{"compound": "L21 Ni₂NbAl", "method": "r²SCAN", "imaginary part of the interband dielectric function at 0.5 eV": 40, "imaginary part of the interband dielectric function at 0.75 eV": 39, "imaginary part of the interband dielectric function at 1 eV": 29, "imaginary part of the interband dielectric function at 1.25 eV": 20, "imaginary part of the interband dielectric function at 1.5 eV": 14, "imaginary part of the interband dielectric function at 2 eV": 15}
{"compound": "BaPd₂Au", "space_group": "No. 166", "method": "r²SCAN", "imaginary part of the interband dielectric function at 0.5 eV": 4.7, "imaginary part of the interband dielectric function at 0.75 eV": 5.5, "imaginary part of the interband dielectric function at 1 eV": 11, "imaginary part of the interband dielectric function at 1.25 eV": 11, "imaginary part of the interband dielectric function at 1.5 eV": 9.9, "imaginary part of the interband dielectric function at 2 eV": 8.4}
{"compound": "Pa6P2Te3S", "space_group": "C2/m", "method": "r2SCAN+rVV10", "imaginary part of the interband dielectric function at 3 eV": 7.8, "imaginary part of the interband dielectric function at 5 eV": 9.5}
{"compound": "MnPt5Si", "space_group": "P4/mmm", "method": "r²SCAN", "imaginary part of the interband dielectric function at 3 eV": 16, "imaginary part of the interband dielectric function at 5 eV": 7.2}